Calculated properties

According to DFT-r2SCAN, a nearest-neighbor B_Ga–Sc_Ga pair in GaN (q = +1, point group Cs) has an average B–N bond length over 3 bonds to the defect B of 1.514 angstrom and a net spin magnetic moment of 1 μ_B.